xenotime TbPO₄ was studied in r²SCAN, where its bulk modulus equals 154 GPa.

Within r²SCAN, Al3Si in Pm-3m is found to have a bulk modulus of 89 GPa.

Within r²SCAN, Eu₅Si₃ in I4/mcm is found to have a bulk modulus of 39 GPa.

PbPt₅Si in P4/mmm was studied in r²SCAN, where its bulk modulus equals 200 GPa.

Within r²SCAN, V₃SiC in Pnma is found to have a bulk modulus of 229 GPa.

Within r²SCAN, SnVNb₆ in Pm3̄ is found to have a bulk modulus of 171 GPa.

TaSb₂ in C2/m was studied in r²SCAN, where its bulk modulus equals 109 GPa. Measurements on it find a bulk modulus of 131.2 GPa (monoclinic, third-order Birch-Murnaghan fit, high-pressure synchrotron XRD).

Within r²SCAN, Al2SiO5 in Pnnm is found to have a bulk modulus of 159 GPa. In the lab, Al2SiO5 (Pnnm) shows a bulk modulus of 151 GPa (andalusite, isothermal, K' fixed at 4).

Within r²SCAN, GaBaGe in P6₃/mmc is found to have a bulk modulus of 46 GPa.

BaVO3Cl in Pnma was studied in r²SCAN, where its bulk modulus equals 58 GPa.

Within r²SCAN, Zr₂ScN₃ in Immm is found to have a bulk modulus of 248 GPa.

Ni₅Co₄Fe₄ in I4/m was studied in r²SCAN, where its bulk modulus equals 202 GPa.